Computed values

Compound, System, Method, Remark, Result
CH3CH2OH* dissociation to CH2CH2OH* + H* on PF3/Ir(111) with 2.9 PF3 species/nm², surface cell area 1.03 nm², r²SCAN+rVV10//rev-vdW-DF2, the same calculation in rev-vdW-DF2 missed its lab check on clean surfaces' barriers, "reaction barrier measured from the adsorbed reactant 0.58 eV; E_a of the reverse step, with the products adsorbed apart as the reference 0.87 eV; transition-state destabilization relative to the clean surface, both energies referenced to the gas (positive = less stable) 0.01 eV"
reaction Rh(C2H4)2(acac)* → Rh(C2H4)2* + acac* on Rh(111) precovered with 11.4 Al per nm², "1.57 nm² cell, acac: acetylacetonate", r²SCAN+rVV10//rev-vdW-DF2, the same calculation in rev-vdW-DF2 missed its lab check on clean surfaces' barriers; the surface itself rearranges; it may split as it lands; the layer has a lower arrangement that the search missed; the search may have missed a lower arrangement of the layer; the slab's lower magnetic state isn't used, reaction barrier measured from the adsorbed reactant 0.66 eV
HCOOH* → HCO* + OH* over Ru(0001) precovered with 4-isopropyltoluene at 0.6 nm⁻², "1.59 nm² cell, cymene: p-cymene", r²SCAN+rVV10//rev-vdW-DF2, the same calculation in rev-vdW-DF2 missed its lab check on clean surfaces' barriers, reaction barrier measured from the adsorbed reactant 0.25 eV
MoO2F2* dissociation to MoOF2* + O* on CO/Mo(110) with 10.7 CO species/nm², surface cell area 1.12 nm², RPBE//rev-vdW-DF2, "the layer rearranges into a higher form than its reference, and a lower one may exist; the reactant is unbound in this method, so this means little", reaction barrier measured from the adsorbed reactant 1.05 eV
reaction Ru(dmbd)(CO)3* → Ru(CH3C(CH2)C(CH2)CH2)(CO)3* + H* on Al-terminated RuAl(100) precovered with 1.9 CH3CH(CH2)CH3 per nm², "1.61 nm² cell, dmbd: 2,3-dimethylbutadiene", RPBE//rev-vdW-DF2, "DFT didn't follow the whole path; the reactant is unbound in this method, so this means little", reaction barrier measured from the adsorbed reactant 1.92 eV